Calculated properties

Crystal	Symmetry	Case	Method	Remark	Result	expt.
NbTaC2	P4/mmm	(110) surface, 4.4 Å film	PBEsol	-	mean distance to the nearest neighbour 2.130 Å; distance between the film's outermost nuclei 2.260 Å; shortest distance between two atoms 2.117 Å	-
MgInAlO4	R3m	-	LAK	-	computed widest gap near the Fermi level 3.552 eV; computed gap between filled and empty levels 3.552 eV	-
Pt2Si	I4/mmm	neutral Pt-on-Si antisite, 24-atom cell	PBE	-	density of states within about 0.4 eV of the Fermi level 0.388 states/eV per atom	-
Ti3W3C5	Cm	V substituting for Ti (site 1 of 2), 1 in 9	MACE-MPA-0 (machine-learned potential)	-	substitution energy 0.9 eV	-
Al2SiO5	Pnnm	Zn substituting for Al (5-fold site), 1 in 8	PBE	-	computed widest gap near the Fermi level 4.383 eV; computed gap between filled and empty levels 0.152 eV	undoped Al2SiO5 (andalusite, Pnnm): band gap = 9.2 eV (300 K, normal-incidence specular reflectance)
AuAg3	R-3m	(11-20) surface, 8.6 Å film	PBEsol	-	mean distance to the nearest neighbour 2.792 Å; distance between the film's outermost nuclei 7.052 Å; shortest distance between two atoms 2.765 Å	-
trigonal RuIr	P-3m1	(10-11) surface, 9.1 Å thick layer	PBEsol	-	work function 5.1 eV	-
tetragonal Hf₃ZrC₂N₂	I4/mmm	substitutional S on the N site, 1-in-8 replacement	r2SCAN	-	density of states within about 0.4 eV of the Fermi level 0.213 states/eV per atom	-
monoclinic HfPtS₂Se₂	Pm	freestanding sheet, thickness 1 layer	PBEsol	doubtful: it includes the strain energy of another functional's geometry	formation energy -0.8 eV/atom	-
monoclinic Bi₂Sb₂SeTe₅	Pm	-	PET-OMat-S+D3(BJ) (machine-learned potential)	-	shear modulus (Hill average) 16.84 GPa; Young's modulus (Hill average) 43.15 GPa; Poisson's ratio (Hill average) 0.281	-
quartz (silicon(IV) oxide)	P3₁21	(0001) surface, 9.1 Å thick layer	PBEsol	-	surface energy 2.4 J/m2	SiO2 (quartz, P3121): mean surface energy = 0.78 J/m² (powder)
monoclinic ordered Ga₀.₅Al₀.₅N	Cm	(010) surface, 4.8 Å thick layer	HSE06@PBE	-	electron affinity 3.6 eV	-